DFT results

rhombohedral InBi₂Se₄ (R3̄m); GFN1-xTB (tight binding); lowest optical-branch frequency at the BZ center (negative for an imaginary mode) 24.68 cm-1
CsYCdCl6 (P312); MACE-MPA-0 (machine-learned potential); lowest optical-branch frequency at the BZ center (negative for an imaginary mode) 38.15 cm-1